Computed values

Compound & Space group & Case & Theory & Remark & Magnetic moment per atom [μB per atom] & measured \\
\hline
cubic NiO (nickel oxide) & Fm3̄m, No. 225 & +1.5% isotropic strain within the (001) plane & TPSS & not the ground state & 0.97 & - \\
κ-Hf₉Mo₄Ni & - & - & PBE & - & 0.00 & - \\
monoclinic Fe₂PtNi & P2/m, No. 10 & - & PBEsol & - & 1.60 & - \\
rhombohedral La₂TiFeO₆ & R3̄, No. 148 & -1% isotropic strain within the (0001) plane & PBEsol & - & 0.40 & - \\
cubic TiAgAl₂ & Fm3̄m, No. 225 & - & RPBE & - & 0.24 & - \\
trigonal MoReS₃Se & P3m1, No. 156 & - & PBE+D3(BJ) & - & 0.08 & - \\
NiVAsO6 & Cc & - & HSE06 & - & 0.22 & - \\
orthorhombic WMoCo₂Al₄ & Pmm2, No. 25 & - & PBEsol & not the ground state & 0.11 & - \\
tetragonal Eu₂ZnGe₂O₇ & P4̄2₁m, No. 113 & - & PBE+U & - & 1.17 & - \\
Cr₄S₃OBr₄ & - & 2D sheet, strained +0.5% along both in-plane axes & HSE03 & - & 1.00 & - \\
NaMn5O8 & Pmna & - & r2SCAN & - & 1.43 & - \\
tetragonal MnCoNi₆ & P4/mmm, No. 123 & +0.8% isotropic strain within the (001) plane & PBEsol & - & 1.09 & - \\
hexagonal iron telluride & - & +1% axial strain in the [0001] direction & PBE & - & 0.75 & - \\
Mn2Te3 & R-3c & - & HSE06 & - & 0.00 & - \\
trigonal MnFeCo₄Ni₂ & P3m1, No. 156 & - & PBEsol & - & 1.05 & - \\
orthorhombic CrMnO₃F₂ & Cmcm, No. 63 & - & PBE+U & - & 0.71 & - \\
tetragonal CuGe₂Pb₃O₆ & P4mm, No. 99 & - & LDA+U & - & 0.02 & - \\
Ni & Fm-3m & -1.5% biaxial strain in the (111) plane, other dimensions held & PBE & - & 0.61 & unstrained Ni (Fm-3m): saturation moment per atom 0.6 μB (bulk value) \\
trigonal VSnS₂Se₂ & P3m1, No. 156 & +1.6% isotropic strain within the (0001) plane & LDA & - & 0.17 & - \\
cubic Sr₂MnReO₆ & Fm3̄m, No. 225 & - & rSCAN & doubtful & 0.17 & Sr2MnReO6 (double perovskite, P21/c): saturation moment per atom 0.28 μB (4.2 K, at 5 T) \\
CoCl2 & I-42d & - & PBE & not the ground state & 1.00 & - \\
Li₃Ga₂FeS₆ & - & 2D sheet & r2SCAN+rVV10 & not the ground state & 0.42 & - \\
tetragonal NaGdO₂ & I4₁/amd, No. 141 & - & LDA+U & - & 1.75 & - \\
tetragonal CsCr₂P₂ & I4/mmm, No. 139 & - & r2SCAN & - & 1.09 & - \\